Ga4NP2Sb (P3m1, #156), +2% [1-100] uniaxial strain, lateral dimensions fixed
functional: MACE-MPA-0 (machine-learned potential)
strain energy per atom: 1.735 meV/atom
uniaxial normal stress (compression negative): 1.331 GPa

Cu2CdSnSSe3 (Cm, #8), under uniaxial strain of +3% in the [010] direction
functional: HISS
calculated bandgap: 1.26 eV

Cd6ZrO8 (Fm-3m, #225)
functional: MACE-MPA-0 (machine-learned potential)
formation enthalpy: -1.57 eV per atom

NaLiMgCl4 (P2/m, #10)
functional: SevenNet-l3i5 (machine-learned potential)
B0: 22 GPa

Zr2PtSi2 (P4/mbm, #127)
functional: r2SCAN
electron-phonon resistivity at 300 K: 88.4 uOhm cm

NaAlSe2 (C2/c), -1.6% biaxial strain in the (001) plane
functional: HISS
mean atomic volume: 24.5 A^3/atom

Ti2IrAl5 (C222, #21)
functional: WC
remark: doubtful: it includes the strain energy of another functional's geometry
formation enthalpy: -0.48 eV per atom

CuAu-ordered InGaP2 (P-4m2, #115), m/n superlattice, m = 1, n = 1
functional: r2SCAN
lattice thermal conductivity perpendicular to the c axis at 300 K: 63.26 W/(m K)
c-axis component of the lattice thermal conductivity tensor at 300 K: 54.91 W/(m K)

CaMgC3 (Pmn21)
functional: PET-OMat-S (machine-learned potential)
mean atomic volume: 14.8 A^3/atom

Sr4BiMoH4 (Cmmm, #65)
functional: PBEsol
formation enthalpy: -0.15 eV per atom

Y3GaAlN5 (R3m, #160)
functional: r2SCAN
remark: without LO-TO splitting
top zone-centre optical mode: 774 1/cm

PbZn2CdSe2Te2 (Cm, #8)
functional: PBEsol
calculated bandgap: 0.93 eV